cleavage of the Si–C bond in Si(OH)2F-CH2SiH3 (model cluster for SiC or SiCO) by aqueous HF2⁻, 3 extra explicit H2O, [etchant] = 1 M, associative alternative to the lowest pathway found by ωB97M-V/SMD//B3LYP-D4 (remark: this method missed its lab check) -> Gibbs energy barrier at 25 °C (largest rise from the reactants or any minimum reached first) 139.1 kJ/mol